First-principles data

We ran r2SCAN+rVV10 on I4/mcm Ni2B(110) on Fm-3m MgO(100) (remark: this method failed a lab check: work of separation) and found that its interfacial work of separation is 1.20 J/m2. When the (11-20) surface of Hf6PtSb2 (P-62m) is calculated with r²SCAN, the E_surf is 1.77 J/m2.